DFT results

Crystal	System	Method	Remark	C 1s BE (vs. E_vac of the adsorbate-free surface, one-point calibration to experiment) [eV]
bare monoclinic-phase HfO2 (-111) substrate	C atom (bonded to 3 H and Al; C-Al 1.96 Å) of intact adsorbed AlMe3, coverage 0.76 per nm²	HSE06 ΔSCF on r²SCAN+rVV10 geometries	its lab check passed, but had no case like this	288.03
F-terminated amorphous SiO2 (4.1 F nm⁻²)	C atom (bonded to 2 H, C and P) of intact adsorbed BuPO3H2, coverage 0.69 per nm²	r²SCAN ΔSCF on r²SCAN+rVV10 geometries	its lab check passed, but had no case like this; one small patch, and a learned potential made the glass; the surface is metastable, as it has a lower form	291.76